First-principles data

At the PBEsol level, the solute Ga on the (111) surface of Cu (Fm-3m) (unreconstructed, with the A step (close-packed, with a square microfacet), on the vicinal (557) surface with terraces 12.4 Å wide, one Ga per 7.6 Å of step, with Ga attached to the step as an adatom) shows a vertical distance above the unrelaxed step edge of -0.10 Å, a lateral distance from the unrelaxed step edge (positive towards the lower terrace) of 2.09 Å and a d_min(Ga-Cu) of 2.46 Å. At the PBEsol level, adsorbed N* on the (110) facet of cubic AlRu (Pm-3m) (unreconstructed, with the step along [1-11], on the vicinal (5 4 -1) surface with terraces 10.9 Å wide, one N per 10.3 Å of step, with N at the step, bonded to 1 Ru of the terrace and 1 Ru of the step's foot) shows a vertical distance above the unrelaxed step edge of -1.03 Å, a lateral distance from the unrelaxed step edge (positive towards the lower terrace) of 2.94 Å and a d_min(N-Ru) of 1.82 Å.